DFT results

At the r2SCAN+U+rVV10 level, PbMoBr<sub>6</sub> (space group C2/m, monoclinic) shows a magnitude of m<sub>s</sub>(Mo) with SOC of 2.19 μB.
According to r2SCAN, LaIrIn3 (space group Pnma) has an electronic density of states N(E<sub>F</sub>) with SO coupling of 0.38 per eV per atom.
At the HSE06 level, Sr<sub>3</sub>ZrTi<sub>2</sub>O<sub>9</sub> (space group C2/m, monoclinic) shows a calculated minimum vertical gap between the valence and conduction bands of 3.56 eV and a calculated fundamental gap including spin–orbit effects of 3.56 eV.
According to r2SCAN+rVV10, LiPbSb (space group P4/nmm, tetragonal) has a lithium electric field gradient (V<sub>zz</sub>) of -0.006 ×10²¹ V/m², a Li-site field-gradient asymmetry parameter of 0.00, a magnitude of the Li quadrupole coupling constant of 0.0061 MHz, a highest nuclear quadrupole resonance frequency of lithium of 0.0031 MHz, a lead electric field gradient (V<sub>zz</sub>) of -15.4 ×10²¹ V/m² and a Pb-site field-gradient asymmetry parameter of 0.00.
According to r2SCAN, SrPdAl3 (space group Pnma) has a lightness (L*) of 78, an a* (CIELAB colour) of 0.00, a CIELAB b* (+ yellow, − blue) of 0.00 and a C*<sub>ab</sub> of 0.00.
According to r2SCAN, Ba<sub>2</sub>Rh<sub>3</sub>Sn (space group R-3m, rhombohedral) has a barium electric field gradient (V<sub>zz</sub>) of 5.34 ×10²¹ V/m², a Ba-site field-gradient asymmetry parameter of 0.00, a magnitude of the Ba quadrupole coupling constant of 30.5 MHz, a highest nuclear quadrupole resonance frequency of barium of 15.2 MHz, a rhodium electric field gradient (V<sub>zz</sub>) of -6.23 ×10²¹ V/m² and a Rh-site field-gradient asymmetry parameter of 0.85.
According to r2SCAN+U, Y<sub>3</sub>Ti<sub>4</sub>O<sub>12</sub> (space group Pnma, orthorhombic) has a mean atomic volume of 11.5 Å^3/atom.
At the r2SCAN level, La<sub>2</sub>Au<sub>3</sub>Si (space group Fmmm, orthorhombic) shows a reflectivity for light of wavelength 450 nm of 41 %, a reflectivity for light of wavelength 550 nm of 52 %, a reflectivity for light of wavelength 633 nm of 56 % and a reflectivity for light of wavelength 650 nm of 56 %.
At the r2SCAN shifted to the HSE06 gap level, Cs<sub>2</sub>AgH<sub>3</sub> (space group C2/c, monoclinic) shows a direct optical absorption onset E<sub>onset</sub> at 1 μm⁻¹ of 3.21 eV, a calculated optical absorption onset relative to E<sub>g</sub> of 0.36 eV, a direct optical absorption onset E<sub>onset</sub> at 10 μm⁻¹ of 3.96 eV, an α<sub>dir</sub>(589 nm) of 0.00 per μm and an ideal PCE at 0.5 μm absorber thickness (direct transitions only) of 2.4 %.
According to r2SCAN+U, Cu3MgFe4O12 (space group Im-3) has a single-crystal elastic constant C11 of 316 GPa, a single-crystal elastic constant C12 of 145 GPa and a single-crystal elastic constant C44 of 86.2 GPa.
According to r2SCAN+rVV10, Rb2Cd2SeS2 (space group C2/m) has a formation energy per atom of -1.03 eV/atom.
According to r2SCAN, Ni2PtSi (space group Fmmm) has an average Bader volume of Ni of 10.4 Å^3, an average Bader volume of Pt of 17.1 Å^3 and an average Bader volume of Si of 9.8 Å^3.